GLLB-SC gives orthorhombic ordered Ge0.5Si0.5O2 (Cmmm) ((001) plane strained biaxially by +1%) a computed VBM–CBM gap of 5.37 eV.